Calculated properties

## CdZnS2 [Pm]
PBEsol results
formation energy per atom: -0.69 eV atom⁻¹

## WTiAl10 [P312]
PET-OMat-S (machine-learned potential) results
remark: without LO-TO splitting
top zone-centre optical mode: 373 cm-1

## Na6ZnGa2 [R-3m]
PBEsol results
remark: doubtful
average volume per atom: 26.1 A^3/atom

## Ba4Bi3 [I-43d], -0.75% biaxial strain in the (111) plane
PBEsol results
strain energy: 0.733 meV atom⁻¹
average in-plane stress (tensile positive): -0.326 GPa

## GeSc2Se2Te2 [I-4m2]
PET-MAD-S 1.6 (machine-learned potential) results
remark: without LO-TO splitting
top zone-centre optical mode: 252 cm-1

## SnCdSe2 [P4/mmm], on the lattice of SnGeSe2
PBEsol results
average DOS within approximately ±0.2 eV of the Fermi level: 0.202 states/eV per atom
⟨v_F⟩: 7.358 10⁵ m/s

## NiAg2In [P3m1]
r2SCAN results
average DOS within approximately ±0.2 eV of the Fermi level: 0.505 states/eV per atom
⟨v_F⟩: 5.767 10⁵ m/s

## Ge4InBi3Te10 [Pm]
PET-MAD-S 1.6 (machine-learned potential) results
remark: without LO-TO splitting
top zone-centre optical mode: 167 cm-1

## Mg3CdSnSiO8 [R3m]
vdW-DF2 results
average volume per atom: 12.1 A^3/atom

## InGaAl4P6 [C222], +1.5% uniaxial strain along [010]
SevenNet-l3i5 (machine-learned potential) results
average volume per atom: 21.8 A^3/atom

## Al8N5P3 [P3m1]
r2SCAN results
density ρ: 2.884 g/cm3
mean nearest-neighbour distance: 1.999 Å
unit cell dimension a: 3.375 Å
unit cell dimension c: 22.11 Å
mean distance between the Al site and its first-shell neighbors: 2.056 Å

## WMo3Te8 [Imm2], +3.6% uniaxial strain along [001]
PBE results
calculated direct band gap: 0.878 eV

## Sn2ZrS6, 2D sheet, at the lattice parameters of Sn2GeS6
PBEsol results
calculated VBM–CBM gap: 0.81 eV

## SnGe3Si2P8 [Pm]
MACE-MPA-0 (machine-learned potential) results
remark: without LO-TO splitting
top zone-centre optical mode: 494 cm-1

## RbYCrO4 [P4/nmm]
PBE+U results
formation energy per atom: -2.67 eV atom⁻¹

## CdSeO4 [Cmcm], +1.5% uniaxial strain along [100]
PBE results
harmonic mean of the directional hole effective masses: 1.754 m0
strain energy: 0.858 meV atom⁻¹
uniaxial stress σ (positive in tension): 1.228 GPa